{"compound": "ScNi2Ge2Si", "space_group": "I4/mmm", "method": "r2SCAN meta-GGA", "formation energy [eV per atom]": -0.57}
{"compound": "dinickel boride (Ni2B)", "space_group": "I4/mcm, no. 140", "system": "(112) facet, no spin", "method": "DFT (PBE)", "surface energy [J/m²]": 2.25}
{"compound": "AcRh", "space_group": "Pm-3m", "method": "r²SCAN+rVV10", "net magnetic moment [μB per atom]": 0.00}
{"compound": "GaSe (dopant: Cd, doping density: 10^18.3/cm³, growth: 900 °C at anion share 1)", "method": "r²SCAN", "log10 of the holes per cm³": 17.70, "log10 of the compensating charge per cm³": 14.59, "supersaturation [eV]": 0.105}